Formula	Symmetry	Case	Functional	Remark	Result
Hg11BiTe12	C2	-	DFT-HSE06	-	computed widest gap near the Fermi level 0.319 eV; computed gap between filled and empty levels 0.000 eV
Al2PbBr6	R3	-	optPBE-vdW	doubtful	mean electron effective mass 2.14 m_e
RhFeNi2O6	#146	neutral Ni vacancy defect (site 1 of 2), 40-atom cell, from the pure elements	DFT-r2SCAN	-	formation energy 3.07 eV
Sr2Al3	Cmcm	-	DFT-PBEsol	-	bulk modulus 30 GPa
NaLi4NBr2	#166	(11-20) slab, 9.5 Å film	DFT-HSE06	-	computed band gap 2.12 eV
MgPbF6	#148	Sn-on-Pb substitution, 1 in 4	evGW0@r2SCAN	-	computed widest gap near the Fermi level 7.686 eV; computed gap between filled and empty levels 7.686 eV
Pt7ZnSi2	#139	(100) slab, 7.9 Å film	MACE-MPA-0 (machine-learned potential)	-	surface energy 1.68 J/m2
Sc2LiAgSe4	#46	-	DFT-PBEsol	-	volume 20.7 Å³/atom